Simulation summary

| Compound | Method | Remark | Barrier to pass through the sheet from where it lands [eV] |
|---|---|---|---|
| lone V atom on a free-standing graphene membrane with a 21.8° tilt grain boundary consisting of pentagons and heptagons | rev-vdW-DF2 on r2SCAN+rVV10 geometries | not checked against measurements; assumes that the spin changes freely | 3.95 |